formula  symmetry  system  theory  result
ZrTiSe4  #10  temperature: 300  Boltzmann equation in PET-MAD, on a structure that the potential relaxed and DFT didn't  mean width of the phonons, as a share of their frequency, at 300 K by the Boltzmann equation in a learned potential 10.50 %
MgIrF6  #148  temperature: 300  Boltzmann equation in PET-OMat, on a structure that the potential relaxed and DFT didn't  mean width of the phonons, as a share of their frequency, at 300 K by the Boltzmann equation in a learned potential 3.21 %; share of the lattice thermal conductivity that is tunnelling between modes at 300 K by the Boltzmann equation in a learned potential 4.84 %; share of the heat-carrying phonons' scattering that is by four-phonon collisions at 300 K by the Boltzmann equation in a learned potential 12.1 %; free path beyond which half of the heat is carried at 300 K by the Boltzmann equation in a learned potential 28.1 nm